crystal & space group & system & method & remark & E$_{form}$ [eV per atom] & observed \\
\hline
trigonal lead vanadium germanide PbV$_{5}$Ge$_{6}$ & P3m1 & - & GGA-PBE & doubtful: the cell's symmetry or starting geometry may have kept it from a lower structure & 0.39 & - \\
zinc blende ZnS & F$\bar{4}$3m & - & GGA-PBEsol & - & -0.82 & formation enthalpy -203 kJ/mol, or -1.05 eV/atom (zinc blende, 298 K) \\
tetragonal zinc tin oxide ZnSnO$_{2}$ & P4/nmm & - & PBE+D3(BJ) & - & -1.21 & - \\
Fe₄NdSn₂ & I4/mcm & - & GGA-PBE & - & -0.09 & - \\
trigonal Pt$_{3}$Co$_{5}$SiGe$_{3}$ & P3m1 & - & GGA-PBEsol & - & -0.28 & - \\
Mg2Be2TeSe3 & R3m & - & GGA-PBE & - & -0.71 & - \\
rhombohedral lithium platinum osmium oxide Li$_{2}$PtOsO$_{6}$ & R$\bar{3}$ & - & GGA-PBE & - & -1.19 & - \\
Y2Fe2AlSb & Amm2 & - & RPBE & doubtful: it includes the strain energy of another functional's geometry & -0.27 & - \\
orthorhombic intermetallic TiTaCo$_{3}$Al$_{3}$ & Pmm2 & - & DFT-LDA & doubtful: it includes the strain energy of another functional's geometry & -0.26 & - \\
InAlPSb & P3m1 & - & PET-OMat-S (machine-learned potential) & - & -0.21 & - \\
hexagonal InB$_{7}$N$_{8}$ & P$\bar{6}$m2 & - & DFT-LDA & doubtful: it includes the strain energy of another functional's geometry & -0.27 & - \\
alpha-stannous oxide & - & - & DFT-LDA & doubtful: it includes the strain energy of another functional's geometry & -1.52 & formation enthalpy -285.8 kJ/mol (298 K) \\
Ti3NbSi8 & C222 & - & SevenNet-l3i5 (machine-learned potential) & - & -0.58 & - \\
trigonal Ru$_{2}$Mo$_{2}$CN$_{3}$ & P3m1 & - & r2SCAN meta-GGA & - & 0.17 & - \\
rhombohedral ordered In$_{1.5}$Al$_{0.5}$O$_{3}$ & R3 & - & DFT-LDA & - & -2.28 & - \\
orthorhombic tantalum vanadium oxide TaVO$_{4}$ & Cmmm & - & GGA-PBE & - & -2.58 & - \\
hexagonal niobium rhenium silicide NbReSi & P$\bar{6}$2m & - & GGA-PBE & - & -0.51 & - \\
orthorhombic hafnium tungsten oxide HfWO$_{5}$ & Pmc2$_{1}$ & - & r2SCAN meta-GGA & doubtful: it includes the strain energy of another functional's geometry & -2.82 & - \\
BP & P-6m2 & started as P-6m2 & AM05 & doubtful: it includes the strain energy of another functional's geometry & 0.03 & BP (cubic, F-43m): formation enthalpy -27.6 kcal/mol (298 K) \\
monoclinic ZrHfSc$_{4}$Si$_{2}$O$_{14}$ & Cm & - & DFT-LDA & - & -3.60 & - \\
Li2NiCuO4 & P2/m & - & r2SCAN meta-GGA & doubtful: it includes the strain energy of another functional's geometry & -1.42 & - \\
trigonal ordered Ta$_{0.5}$Nb$_{0.5}$P & P3m1 & - & GGA-PBE & - & -0.16 & - \\
monoclinic scandium gallium nitride ScGa$_{5}$N$_{6}$ & Cm & - & PET-OMAD-S (machine-learned potential) & - & -0.77 & - \\
tetragonal hafnium vanadium nitride HfVN$_{2}$ & P4/mmm & - & DFT-LDA & doubtful: it includes the strain energy of another functional's geometry & -1.69 & - \\